Computed values

alpha-cadmium diphosphide by the study of doping limits (r2SCAN+rVV10, against HSE06's band edges) => p-type doping limit above the valence-band top -0.30 eV, n-type doping limit below the conduction-band bottom -0.05 eV